{"formula": "KInS", "sg": "Cmcm", "case": "As incorporated on the S sublattice (As(S)), 1 in 12", "xc": "TM", "remark": "doubtful: it includes the strain energy of another functional's geometry", "substitution energy [eV]": 2.07}
{"formula": "Nb3N", "sg": "Pnma", "case": "(100)-oriented surface, 5.5 Å film", "xc": "r2SCAN meta-GGA", "calculated band gap [eV]": 0.00}
{"formula": "Zr2AsN", "sg": "P4/mmm", "xc": "PET-OMat-S (machine-learned potential)", "volume [Å³/atom]": 16.6}
{"formula": "W3CrB4", "sg": "P1", "case": "Se incorporated on the B sublattice (Se(B)) (site 4 of 4), 1 in 16", "xc": "PET-MAD-S 1.6 (machine-learned potential)", "substitution energy [eV]": 4.91}
{"formula": "Ti2NiAs", "sg": "P21/m", "case": "(001)-oriented surface, 13.1 Å film", "xc": "SCAN+rVV10", "work function [eV]": 3.45}
{"formula": "AuSb", "sg": "Fm-3m", "case": "(110)-oriented surface, 6.0 Å film", "xc": "DFT-LDA", "remark": "doubtful", "work function [eV]": 4.79}
{"formula": "ZrRuPdGa", "sg": "I-4m2", "case": "(100)-oriented surface, 4.2 Å film", "xc": "HSE06 hybrid DFT", "density of states within about 0.2 eV of the Fermi level [states/eV per atom]": 0.442}
{"formula": "ScNi4Cu", "sg": "F-43m", "case": "neutral Sc-on-Cu antisite defect (Sc(Cu)), 24-atom cell", "xc": "TM", "density of states within about 0.4 eV of the Fermi level [states/eV per atom]": 0.843}
{"formula": "GeSbTe", "sg": "Pnna", "xc": "TASK", "calculated smallest direct gap [eV]": 1.346}
{"formula": "Hf4Ni4Al2SbAs", "sg": "I-4", "xc": "PET-OMat-S (machine-learned potential)", "volume [Å³/atom]": 17.5}
{"formula": "SnSi9", "sg": "Cm", "case": "In incorporated on the Si sublattice (In(Si)) (site 4 of 5), 1 in 45", "xc": "r2SCAN+rVV10", "remark": "doubtful", "substitution energy [eV]": 0.96}
{"formula": "cubic Laves phase UAl2", "case": "Sc incorporated on the U sublattice (Sc(U)), 1 in 8", "xc": "MACE-MPA-0 (machine-learned potential)", "substitution energy [eV]": -0.80}
{"formula": "CoAlCl6", "sg": "C2", "case": "free-standing 2D crystal, 3 layers", "xc": "HSE06 hybrid DFT", "electron affinity [eV]": 4.98}
{"formula": "Sc2CoAl4Ge2", "sg": "I4/mmm", "case": "(100)-oriented surface, 4.0 Å film", "xc": "DFT-LDA", "density of states within about 0.2 eV of the Fermi level [states/eV per atom]": 0.713}
{"formula": "UFeSi", "sg": "Pnma", "xc": "DFT (PBEsol)", "formation energy [eV/atom]": -0.48}
{"formula": "WAl5", "sg": "P6322", "xc": "TASK", "density of states within about 0.4 eV of the Fermi level [states/eV per atom]": 0.158}